Relaxed structures from a DFT study of Ga on In's site at the P core of the 30° Shockley partial in InP (F-43m)

They can include metastable forms and reference structures, such as a clean host or a free molecule. Learned potentials proposed many of the starting structures, and made any amorphous part.

The defect in the dipole's cell (GaIn287P288, charge -2), relaxed in r2SCAN:
576
Lattice="22.3452 -20.4671 0.9988 21.172 20.4671 -0.9253 0 0 16.707" pbc="T T T"
P 13.009 9.781 -0.401
In 27.554 7.234 -0.255
P 27.523 9.789 -0.255
In 15.434 10.627 -0.271
In 29.917 10.68 -0.343
P 17.893 6.383 -0.226
P 25.148 6.379 -0.194
In 20.31 7.226 -0.19
P 20.29 9.784 -0.204
In 22.704 10.637 -0.199
P 15.467 13.19 -0.244
P 22.715 13.193 -0.158
In 17.892 14.041 -0.166
In 25.126 14.056 -0.196
In 25.218 3.823 -0.136
P 17.965 16.599 -0.069
P 25.167 16.608 -0.108
In 15.675 0.426 0.021
In 22.933 0.415 0.02
In 20.392 17.468 -0.044
In 27.994 -2.983 0.233
P 13.274 -0.385 0.184
In 13.449 -2.944 0.268
P 30.53 -7.238 0.393
In 11.142 -6.396 0.438
P 11.096 -3.867 0.417
P 32.974 -3.745 0.369
In 32.949 -6.327 0.486
P 8.741 -7.25 0.62
In 6.401 -2.972 0.748
In 35.415 -2.929 0.854
P 6.569 -0.427 0.958
In 4.202 0.433 0.984
P 42.943 -0.442 1.13
In 40.558 0.426 1.184
P 35.616 -0.396 1.288
P 4.433 2.989 1.26
In 6.896 3.791 1.344
P 6.935 6.366 1.442
In 35.926 3.889 1.522
P 35.971 6.439 1.557
In 9.373 7.183 1.622
P 33.52 3.129 1.69
In 31.148 7.305 1.702
P 31.129 9.849 1.728
In 11.796 10.665 1.667
P 9.925 -0.491 1.814
P 11.894 2.771 1.77
P 14.233 6.348 1.769
P 28.765 6.393 1.827
P 16.652 9.773 1.826
In 26.319 10.644 1.84
In 14.261 3.773 1.857
In 28.826 3.833 1.887
P 21.526 6.377 1.904
In 16.653 7.208 1.851
In 23.937 7.229 1.894
P 23.911 9.785 1.886
In 19.072 10.629 1.882
P 19.098 13.189 1.924
P 26.319 13.197 1.881
In 21.516 14.05 1.939
P 31.261 -0.456 1.975
P 19.178 2.976 1.952
P 26.428 2.971 1.956
In 21.589 3.82 1.967
P 21.581 16.607 2.036
In 24.002 17.48 2.003
P 16.892 -0.42 2.132
P 24.172 -0.443 2.104
Ga 12.049 0.365 2.127
In 19.297 0.422 2.106
In 26.571 0.416 2.068
P 19.529 -17.48 2.304
In 21.941 -16.621 2.263
P 22.009 -14.061 2.343
P 19.581 -7.235 2.346
In 21.992 -6.393 2.335
P 21.925 -3.838 2.253
In 17.058 -2.97 2.27
In 24.337 -2.995 2.266
In 33.504 0.662 2.333
In 17.201 -13.186 2.397
In 24.429 -13.215 2.355
P 24.447 -10.653 2.377
P 17.201 -10.632 2.418
In 19.61 -9.79 2.373
In 26.872 -9.818 2.425
P 26.858 -7.256 2.386
In 14.728 -6.367 2.421
P 14.66 -3.816 2.354
P 29.231 -3.845 2.354
In 31.65 -2.954 2.393
In 12.361 -9.761 2.54
In 29.28 -6.404 2.461
In 9.939 -2.902 2.517
P 31.732 -10.699 2.567
P 12.324 -7.207 2.551
P 34.164 -7.223 2.602
In 7.549 -6.396 2.724
In 36.598 -6.401 2.831
P 7.576 -3.859 2.806
P 36.658 -3.841 2.924
In 39.108 -3.01 3.026
P 3.02 -0.428 3.091
In 7.944 0.413 3.052
In 0.625 0.431 3.162
P 39.364 -0.46 3.253
In 36.976 0.372 3.36
P 8.117 2.958 3.464
P 37.099 2.957 3.572
P 10.594 6.285 3.733
In 34.77 7.29 3.653
In 10.589 3.685 3.754
In 32.379 3.994 3.805
P 32.344 6.522 3.793
In 12.999 7.202 3.834
P 13.008 9.781 3.775
In 29.926 10.674 3.833
In 27.557 7.244 3.917
P 27.526 9.798 3.92
In 15.432 10.632 3.903
P 15.459 13.198 3.931
P 15.528 2.97 3.974
P 30.036 2.969 3.962
In 17.945 3.815 4.027
In 25.215 3.823 4.036
P 17.888 6.374 3.952
P 25.153 6.38 3.979
In 20.305 7.222 3.986
P 20.288 9.781 3.972
In 22.703 10.637 3.977
P 22.718 13.195 4.019
In 17.886 14.043 4.014
In 25.131 14.059 3.983
In 30.12 0.389 4.102
P 22.813 2.969 4.061
P 17.952 16.601 4.119
P 25.185 16.616 4.077
In 20.378 17.469 4.133
P 27.731 -0.454 4.192
P 13.156 -0.377 4.203
P 20.56 -0.436 4.179
In 15.605 0.416 4.191
In 22.956 0.416 4.175
P 23.142 -17.475 4.346
P 18.299 -3.833 4.347
In 20.701 -2.987 4.328
In 18.319 -16.628 4.401
In 25.573 -16.626 4.35
P 25.637 -14.062 4.445
In 20.801 -13.21 4.436
P 23.209 -7.246 4.431
In 18.365 -6.385 4.43
P 25.564 -3.852 4.373
In 27.982 -2.998 4.417
In 13.435 -2.93 4.423
P 18.391 -14.064 4.472
In 28.068 -13.226 4.516
P 28.095 -10.657 4.527
P 20.815 -10.65 4.459
In 15.994 -9.783 4.511
In 23.231 -9.804 4.461
P 15.962 -7.233 4.486
In 25.629 -6.409 4.463
P 32.986 -3.733 4.543
P 13.591 -10.633 4.592
In 30.524 -9.81 4.635
P 30.533 -7.232 4.57
In 11.115 -6.336 4.652
In 32.952 -6.319 4.661
P 11.044 -3.767 4.673
P 8.735 -7.248 4.802
In 6.432 -2.992 4.929
In 35.453 -2.972 5.023
P 6.678 -0.436 5.126
In 33.585 0.656 5.13
In 4.267 0.429 5.18
P 42.904 -0.437 5.298
In 40.51 0.428 5.377
P 4.439 2.988 5.443
P 35.828 -0.472 5.488
In 6.882 3.826 5.53
P 6.931 6.388 5.621
In 35.951 3.897 5.672
P 35.977 6.445 5.724
In 9.375 7.184 5.793
In 11.795 10.666 5.842
P 11.836 2.888 5.942
P 33.562 3.107 5.862
P 14.23 6.356 5.949
In 31.14 7.304 5.901
P 31.129 9.844 5.912
In 14.266 3.785 6.035
In 28.814 3.833 6.029
P 28.758 6.392 5.999
In 16.654 7.212 6.027
P 16.65 9.776 5.999
In 26.314 10.629 6.019
P 19.192 2.976 6.124
P 26.419 2.969 6.128
In 21.6 3.82 6.142
P 21.528 6.376 6.078
In 23.939 7.224 6.067
P 23.905 9.779 6.062
In 19.072 10.626 6.058
P 19.097 13.186 6.097
P 26.302 13.18 6.065
In 21.514 14.048 6.114
P 16.951 -0.433 6.235
P 31.463 -0.384 6.179
In 19.344 0.423 6.245
P 21.575 16.605 6.206
In 23.991 17.481 6.178
P 24.146 -0.448 6.285
In 26.535 0.414 6.264
In 21.933 -16.62 6.44
P 21.921 -3.839 6.429
In 17.086 -2.982 6.427
In 24.333 -2.999 6.443
P 19.517 -17.478 6.481
P 22.005 -14.059 6.52
In 24.425 -13.21 6.532
In 19.61 -9.79 6.549
P 19.579 -7.235 6.522
In 21.99 -6.394 6.512
P 14.694 -3.836 6.477
P 29.256 -3.821 6.529
In 12.086 0.376 6.471
In 17.207 -13.184 6.569
P 17.201 -10.631 6.593
P 24.448 -10.648 6.554
In 26.874 -9.81 6.608
P 26.866 -7.245 6.565
In 14.748 -6.389 6.574
In 29.29 -6.386 6.638
In 31.678 -2.909 6.569
P 31.732 -10.7 6.741
In 12.377 -9.82 6.688
P 12.361 -7.279 6.671
P 34.161 -7.223 6.778
In 7.533 -6.437 6.914
In 9.928 -3.095 6.902
In 36.595 -6.405 7.019
P 7.525 -3.898 7.022
P 36.644 -3.846 7.129
In 39.084 -2.993 7.209
P 3 -0.426 7.239
In 0.61 0.434 7.307
In 7.662 0.423 7.345
P 39.302 -0.439 7.457
In 36.913 0.457 7.604
P 8.089 2.954 7.636
P 9.94 -0.633 7.754
P 37.095 3.013 7.761
In 34.766 7.267 7.83
P 10.577 6.309 7.92
In 10.565 3.72 7.974
In 32.362 3.902 7.954
P 32.352 6.454 7.96
In 12.994 7.206 8.016
P 13.005 9.784 7.951
In 29.913 10.652 8.015
P 15.557 2.973 8.142
P 29.995 2.998 8.128
P 17.897 6.387 8.127
In 27.552 7.223 8.098
P 20.288 9.784 8.149
P 27.517 9.777 8.099
In 15.432 10.627 8.081
P 15.464 13.19 8.107
In 30.169 0.45 8.21
P 22.817 2.968 8.24
In 17.966 3.832 8.196
In 25.22 3.82 8.216
P 25.146 6.375 8.157
In 20.314 7.228 8.162
In 22.702 10.634 8.155
P 22.705 13.189 8.199
In 17.888 14.041 8.186
In 25.115 14.046 8.167
P 27.775 -0.439 8.341
P 17.955 16.598 8.281
P 25.14 16.597 8.259
In 20.379 17.469 8.306
P 13.512 -0.484 8.418
P 20.547 -0.433 8.361
In 15.848 0.432 8.35
In 22.945 0.413 8.362
P 23.136 -17.474 8.521
In 25.566 -16.622 8.532
P 18.3 -3.834 8.525
P 25.571 -3.842 8.549
In 20.701 -2.985 8.506
In 18.328 -16.613 8.585
P 25.635 -14.06 8.621
In 20.801 -13.203 8.614
P 20.815 -10.642 8.638
In 23.231 -9.799 8.639
P 23.21 -7.24 8.608
In 18.363 -6.388 8.608
In 25.632 -6.401 8.64
In 13.543 -3.037 8.606
In 27.991 -2.985 8.587
P 18.39 -14.051 8.653
In 28.069 -13.233 8.709
P 28.094 -10.663 8.71
In 15.986 -9.791 8.688
P 15.958 -7.237 8.663
P 30.53 -7.235 8.747
P 32.973 -3.743 8.723
P 13.585 -10.651 8.773
In 30.522 -9.814 8.811
In 11.181 -6.565 8.812
In 32.949 -6.325 8.838
P 11.227 -4.058 8.824
P 8.74 -7.279 8.982
In 6.365 -2.988 9.132
In 35.415 -2.927 9.205
P 6.44 -0.442 9.381
In 4.098 0.448 9.397
P 42.924 -0.439 9.46
In 40.542 0.43 9.524
P 35.618 -0.394 9.637
P 4.413 2.994 9.631
In 6.882 3.785 9.736
P 6.93 6.359 9.81
In 35.925 3.889 9.875
P 35.967 6.44 9.913
P 9.999 -0.656 10.01
P 33.519 3.127 10.044
In 9.364 7.19 9.986
In 11.794 10.667 10.021
P 11.9 2.906 10.094
P 14.247 6.378 10.12
In 31.145 7.285 10.056
P 31.133 9.826 10.084
In 14.303 3.814 10.204
In 28.824 3.824 10.242
P 28.761 6.383 10.181
In 16.668 7.225 10.206
In 23.942 7.229 10.247
P 16.654 9.785 10.179
P 23.91 9.783 10.239
In 19.074 10.632 10.237
In 26.319 10.637 10.195
P 26.317 13.188 10.237
P 31.26 -0.456 10.33
P 19.195 2.98 10.301
P 26.425 2.967 10.31
In 21.602 3.826 10.318
P 21.532 6.381 10.256
P 19.09 13.19 10.277
In 21.506 14.046 10.296
In 26.565 0.412 10.423
P 21.553 16.601 10.39
In 23.966 17.473 10.366
P 16.993 -0.431 10.477
P 24.164 -0.442 10.461
In 12.275 0.38 10.47
In 19.373 0.429 10.457
In 21.933 -16.616 10.618
P 21.92 -3.834 10.609
In 17.111 -2.983 10.62
In 24.334 -2.994 10.62
P 19.521 -17.477 10.658
P 22.003 -14.056 10.696
In 24.424 -13.211 10.711
P 24.444 -10.65 10.732
In 19.605 -9.787 10.728
P 26.855 -7.255 10.744
P 19.576 -7.231 10.703
In 21.988 -6.39 10.69
P 14.731 -3.86 10.707
P 29.229 -3.845 10.709
In 31.649 -2.955 10.747
In 33.504 0.66 10.687
In 17.197 -13.183 10.752
P 17.195 -10.628 10.776
In 26.871 -9.817 10.789
In 14.762 -6.409 10.769
In 29.279 -6.405 10.817
In 9.998 -3.116 10.844
P 31.728 -10.695 10.922
In 12.388 -9.854 10.893
P 12.386 -7.323 10.903
P 34.162 -7.222 10.955
In 7.548 -6.412 11.087
In 36.596 -6.401 11.184
P 7.573 -3.871 11.169
P 36.654 -3.84 11.277
In 39.103 -3.008 11.379
In 7.904 0.322 11.421
P 2.908 -0.437 11.457
In 0.543 0.44 11.516
P 39.362 -0.458 11.603
In 36.974 0.374 11.712
P 8.164 2.885 11.8
P 37.094 2.96 11.929
In 34.774 7.278 12.022
In 10.614 3.702 12.145
P 10.592 6.298 12.09
P 13.008 9.786 12.128
In 32.378 3.99 12.161
P 32.344 6.517 12.151
In 13.002 7.208 12.192
In 29.925 10.662 12.185
P 15.552 2.977 12.32
P 30.034 2.967 12.318
P 17.898 6.384 12.304
P 25.152 6.379 12.334
In 20.314 7.227 12.34
In 27.556 7.238 12.272
P 20.291 9.784 12.326
P 27.525 9.79 12.274
In 15.431 10.636 12.258
In 22.705 10.636 12.331
P 15.456 13.201 12.286
In 25.125 14.054 12.337
P 22.813 2.971 12.417
In 17.962 3.827 12.375
In 25.215 3.822 12.391
P 22.714 13.191 12.372
In 17.882 14.044 12.369
P 25.17 16.604 12.419
P 27.727 -0.455 12.548
In 15.749 0.426 12.534
In 22.958 0.417 12.543
In 30.117 0.387 12.457
P 17.942 16.601 12.474
In 20.366 17.469 12.493
P 13.378 -0.444 12.624
P 20.561 -0.43 12.566
P 23.125 -17.47 12.703
In 25.557 -16.617 12.722
P 18.306 -3.829 12.725
P 25.559 -3.849 12.729
In 20.707 -2.983 12.693
In 18.313 -16.624 12.757
P 18.385 -14.059 12.829
P 25.631 -14.056 12.802
In 20.796 -13.206 12.791
P 20.809 -10.645 12.815
In 23.226 -9.801 12.816
P 23.204 -7.242 12.787
In 18.367 -6.383 12.795
In 25.625 -6.406 12.819
In 13.498 -2.996 12.773
In 27.979 -2.998 12.771
In 28.071 -13.243 12.894
P 28.096 -10.67 12.888
In 15.993 -9.78 12.878
P 15.963 -7.228 12.868
P 30.533 -7.236 12.926
P 32.986 -3.734 12.898
P 13.597 -10.648 12.979
In 30.523 -9.815 12.996
In 11.16 -6.441 12.969
In 32.951 -6.321 13.016
P 11.141 -3.91 12.958
P 8.748 -7.264 13.152
In 6.402 -2.958 13.286
In 35.453 -2.972 13.379
P 6.548 -0.421 13.48
In 4.184 0.426 13.512
In 33.588 0.654 13.487
P 42.876 -0.438 13.67
In 40.49 0.428 13.739
P 35.832 -0.473 13.844
P 4.438 2.981 13.792
In 6.919 3.735 13.893
In 35.95 3.898 14.035
P 6.944 6.325 13.975
P 35.977 6.447 14.097
P 9.805 -0.581 14.172
P 33.562 3.105 14.218
In 9.375 7.164 14.163
In 11.793 10.66 14.199
P 11.893 2.901 14.286
P 14.246 6.374 14.298
In 31.141 7.309 14.257
P 31.13 9.849 14.269
In 14.289 3.806 14.384
In 28.814 3.835 14.384
P 21.53 6.378 14.435
P 28.759 6.394 14.355
In 16.664 7.224 14.38
In 23.94 7.227 14.423
P 16.656 9.786 14.353
P 23.91 9.782 14.416
In 19.077 10.632 14.412
In 26.319 10.638 14.372
P 26.316 13.188 14.411
P 31.464 -0.384 14.533
P 19.188 2.979 14.482
P 26.418 2.97 14.484
In 21.597 3.821 14.498
P 19.099 13.189 14.45
In 21.515 14.049 14.467
In 23.993 17.479 14.525
In 19.327 0.426 14.637
In 26.533 0.415 14.622
P 21.576 16.605 14.558
P 16.929 -0.421 14.66
P 24.143 -0.446 14.652
In 12.059 0.347 14.707
P 19.508 -17.478 14.835
In 21.923 -16.617 14.797
P 21.919 -3.837 14.795
In 17.076 -2.972 14.8
In 24.331 -2.996 14.803
P 22.001 -14.056 14.874
In 17.205 -13.181 14.93
In 24.421 -13.207 14.889
P 24.447 -10.645 14.907
In 19.608 -9.786 14.909
P 19.576 -7.231 14.888
P 26.866 -7.245 14.917
In 21.988 -6.392 14.871
P 14.681 -3.811 14.893
P 29.257 -3.821 14.882
In 31.678 -2.91 14.923
P 17.199 -10.627 14.96
In 26.874 -9.81 14.961
In 14.74 -6.366 14.954
In 29.29 -6.386 14.992
In 9.934 -2.944 15.039
P 31.732 -10.714 15.1
In 12.375 -9.801 15.067
P 12.356 -7.26 15.062
P 34.159 -7.227 15.133
In 7.545 -6.403 15.254
P 7.559 -3.871 15.341
In 36.593 -6.407 15.375
P 36.643 -3.848 15.486
In 39.084 -2.995 15.569
P 2.979 -0.43 15.599
In 7.976 0.319 15.655
In 0.601 0.435 15.674
P 39.303 -0.442 15.828
In 36.914 0.453 15.965
P 8.15 2.897 16.006
P 37.097 3.009 16.118
In 34.761 7.29 16.197
In 10.607 3.674 16.337
In 32.363 3.909 16.309
P 10.596 6.279 16.281
P 32.353 6.462 16.317
In 12.999 7.202 16.369
P 15.541 2.978 16.5
P 29.998 3.002 16.483
In 30.173 0.453 16.563
P 22.813 2.969 16.597
In 17.95 3.825 16.553
P 20.531 -0.431 16.742
P 27.78 -0.437 16.694
P 23.138 -17.472 16.87
In 18.329 -16.616 16.942
In 25.572 -16.623 16.877
P 18.284 -3.826 16.899
P 25.574 -3.842 16.902
In 20.689 -2.984 16.87
P 18.393 -14.055 17.008
P 25.636 -14.061 16.971
In 20.803 -13.204 16.97
In 28.076 -13.246 17.045
P 20.818 -10.645 16.992
In 23.233 -9.8 16.993
P 15.947 -7.222 17.039
P 23.214 -7.241 16.962
In 18.354 -6.38 16.972
In 25.634 -6.4 16.992
P 28.096 -10.672 17.055
In 15.982 -9.776 17.051
P 13.576 -10.624 17.154
In 30.523 -9.817 17.164
